{"formula": "ScIr3", "case": "film with its surfaces parallel to the (111) planes, ca. 9 Å thick, outermost scandium exchanged for lithium", "xc": "PBEsol", "work function [eV]": 4.84}